r²SCAN+rVV10 gives an F atom (bonded to Ti of the surface) of reacted CF (split into C (on N and Ti) and F (on Ti)) on pristine TiN (100) facet (θ = 0.86 nm⁻²) (remark: other products may be lower) a bond length F-Ti (to the surface) of 1.81 Å and a height above the adsorbate-free surface's top heavy atom of 2.0 Å.

r²SCAN+rVV10 predicts that an F atom (bonded to Ti of the surface) of reacted ClF3 (split into ClF2 (on O) and F (on Ti)) on bare anatase TiO2(101) (coverage 0.86 per nm²) (remark: other products may be lower) has a bond length F-Ti (to the surface) of 1.83 Å and a height above the adsorbate-free surface's top heavy atom of 1.1 Å.